Within r2SCAN, a neutral Na_{i} center in Na3InCl6 [R-3] (30-atom cell) is found to have a net spin moment of the cell of 0.996 μB and a largest spin moment on one atom of 0.424 μB.
Within r²SCAN+D3(BJ)-ATM, a Cl_{S} center (next to 1 Hg and 3 Zn) in Cd2HgZn3S6 [P3m1] (1 in 18) (remark: doubtful: the moment doesn't fit the electron count, so bands are partly filled on this k-mesh) is found to have a net spin moment of the cell of 0.522 μB and a largest spin moment on one atom of 0.038 μB.
A Ru_{Nb} center in NbVO5 [Pnma] (1 in 4) was studied in WC (remark: doubtful: the moment doesn't fit the electron count, so bands are partly filled on this k-mesh), where its net spin moment of the cell equals 2.5 μB and its largest spin moment on one atom equals 1.337 μB.
A neutral Vac_{Pt} center (site 1 of 3) in MnPt7 [I4/mmm] (32-atom cell) was studied in r2SCAN (remark: doubtful), where its net spin moment of the cell equals 0.514 μB.
Within PBEsol, a Te_{Br} center (site 1 of 2) in KSr2InBr6 [R3] (1 in 18) is found to have a net spin moment of the cell of 1 μB and a largest spin moment on one atom of 0.274 μB.
Within OFR2, a Hg_{Al} center (site 3 of 3) in Sc2InAl3N6 [Pmm2] (1 in 12) is found to have a net spin moment of the cell of 1 μB and a largest spin moment on one atom of 0.145 μB.
A neutral Pt vacancy (next to 1 Mn and 11 Pt) in MnPt8 [I4/mmm] (27-atom cell) was studied in PBEsol (remark: doubtful), where its net spin moment of the cell equals 11.33 μB.
Within HSE06, a neutral Mn_{Te} center in MnTe2 [Cmcm] (24-atom cell) is found to have a net spin moment of the cell of 4.083 μB and a largest spin moment on one atom of 4.417 μB.
Within LDA, a neutral Vac_{Zn} center (site 5 of 6) in ordered Mg0.25Zn0.75S [P3m1] (48-atom cell) (remark: doubtful: the moment doesn't fit the electron count, so bands are partly filled on this k-mesh) is found to have a net spin moment of the cell of 0.756 μB and a largest spin moment on one atom of 0.106 μB.
Sb substituting for Te in CaAl2Te4 [I422] (1 in 16) was studied in PBEsol+D3, where its net spin moment of the cell equals 1 μB and its largest spin moment on one atom equals 0.558 μB.
Within PBEsol, an As_{O} center (site 2 of 3) in zinkosite (ZnSO4) (3.12% As) is found to have a net spin moment of the cell of 1.001 μB and a largest spin moment on one atom of 0.399 μB.
Within rev-vdW-DF2, Y substituting for Cd in chalcopyrite CdSiAs2 [I-42d] (1 in 8) (remark: doubtful) is found to have a net spin moment of the cell of 0.249 μB and a largest spin moment on one atom of 0.054 μB.
A Sn_{Bi} center (site 2 of 2) in SrBi2ZrO6 [R3] (1 in 8) was studied in r²SCAN+D3(BJ)-ATM, where its net spin moment of the cell equals 1 μB and its largest spin moment on one atom equals 0.184 μB.
A neutral Vac_{Ti} center in TiPbO4 [I41md] (24-atom cell) was studied in HSE06 (remark: doubtful: the cell's symmetry or starting geometry may have kept it from a lower structure), where its net spin moment of the cell equals 4 μB.
Within rVV10, S substituting for O in FeC6N6H8O2 [C2/m] (1 in 4) is found to have a net spin moment of the cell of 8 μB and a largest spin moment on one atom of 3.501 μB.
A neutral Zr_{i} center in SrZrO3 [C2/m] (40-atom cell) was studied in r2SCAN (remark: doubtful: the moment doesn't fit the electron count, so bands are partly filled on this k-mesh), where its net spin moment of the cell equals 1.19 μB and its largest spin moment on one atom equals 0.496 μB.